crystal  space group  functional  D_calc [g cm⁻³]  atomisation energy per atom [eV atom⁻¹]  electronic DOS g(E_F) [per eV per atom]
LuMn2B6  Immm, No. 71  r2SCAN meta-GGA  7.24  5.88  0.19